Computed values

crystal; symmetry; theory; remark; highest optical phonon frequency at Γ [cm-1]
ordered Mg0.5Zn0.5O; P-4m2; LDA; "doubtful; without LO-TO splitting"; 559